Simulation summary

Calculations on Cu substituting for Si at the (114)[1-10] symmetric tilt grain boundary in C11b WSi2 (one solute atom per 0.82 nm²) with RPBE (remark: not checked against measurements) yield a minimum segregation energy over all sites, relative to a substitutional site in bulk WSi2 (negative if bound) of -0.75 eV.